DFT results

PBE run on niobium sulfide (Nb3S5) (Cm) finished: net moment = 0.00 μB/atom
r2SCAN run on lanthanum rhodium aluminum silicide (LaRhAl4Si2) (P4/mmm) finished: net moment = 0.00 μB/atom